First-principles data

[r²SCAN] CaScHf3N5 in R3m, (0001) face: surface energy σ = 1.73 J/m²
[r²SCAN] BaRhPdInPb in P4/nmm, (102) face: surface energy σ = 0.83 J/m²